DFT results

Compound & Symmetry & System & Method & Remark & Result \\
\hline
InAl3N4 & Cm & interstitial N & r2SCAN with HSE06 band edges & - & number of unpaired spins in charge state +2 1; number of unpaired spins in charge state +1 2; number of unpaired spins in charge state 0 1; number of unpaired spins in charge state -1 0.00 \\
orthorhombic B5Lu3O12 & #53 & zirconium-for-lutetium substitution (Zr_Lu), Wyckoff position 4e (0.13, 0, 0), at the chemical potential limit most favorable to the defect & r2SCAN with HSE06 band edges & - & formation energy ΔEf with the Fermi level at the center of the bandgap -0.08 eV \\
orthorhombic GeLaSe4Tl & #61 & fluorine-for-selenium substitution (F_Se), 8c site (0.03, 0.69, 0.0), most favorable growth conditions for this defect & r2SCAN+rVV10 with HSE06 band edges & - & E_form at the VBM (q = +1) 0.60 eV; E_form at the VBM (q = -1) 2.41 eV \\
tetragonal GeP4SiZn2 & #82 & (1 0 1) surface plane, terminated by P over Zn, from the bulk band edges & r²SCAN & - & ionization energy 5.75 eV \\
Heusler Fe2GaV & - & (1 1 1) surface plane, terminated by V over Fe and, on the other side, terminated by Fe over Ga & r²SCAN & - & mean surface energy γ 2.39 J m-2; azimuthally averaged mean surface stress (tensile > 0) -0.2 N/m \\
orthorhombic CFLaN2 & #63 & (1 0 0) surface plane, terminated by CFLaN2 over CFLaN2 & r²SCAN & - & directionally averaged tensile surface stress 0.7 N/m \\
gallium(III) nitride (GaN) & - & arsenic-for-nitrogen substitution adjacent to a fluorine-for-nitrogen substitution (As_N–F_N) & HSE06 & - & pairing energy (positive = bound) for Fermi level at the valence band maximum -0.26 eV; pairing energy (positive = bound) for Fermi level in the middle of the gap 0.15 eV; pairing energy (positive = bound) for Fermi level at the conduction band minimum 1.10 eV; pairing energy (positive = bound) for neutral defects 1.10 eV \\
hexagonal MoS4W & #187 & rhenium-for-tungsten substitution (Re_W) & r2SCAN+rVV10 with HSE06 band edges & - & photoluminescence linewidth at 300 K for recombination of a valence-band hole with the defect in charge state 0 0.24 eV \\
orthorhombic P3PrSi & #33 & (1 1 0) surface plane, terminated by a half layer of P over SiP, Pr, Pr, P, SiP (out of SiP2) and P & r²SCAN & 4f levels left out & directionally averaged tensile surface stress 0.2 N/m \\
Cu0.375Ag0.625InSe2 & #122 & random substitutional alloy & r2SCAN+rVV10 & - & mixing energy per atom (ΔE_mix) 4.5 meV per atom; regular-solution coefficient of the mixing energy 0.077 eV per shared site; crystal density 5.76 g/cm³; relative volume deviation from Vegard's law -0.2 % \\
YTi2O5 & Pmmn & (021) surface, ending in O (out of TiO) over O, Ti (out of TiO) and O & r²SCAN & - & displacement of surface oxygen atoms away from the middle of the slab -0.19 angstrom \\
olivine magnesium orthosilicate & - & nitrogen-for-oxygen substitution (N_O), 4c site (0.41, 0.25, 0.27), most favorable growth conditions for this defect & r2SCAN with HSE06 band edges & - & E_form at the VBM (q = +1) 1.48 eV; E_form at the VBM (q = 0) 2.56 eV; E_form at the VBM (q = -1) 5.43 eV \\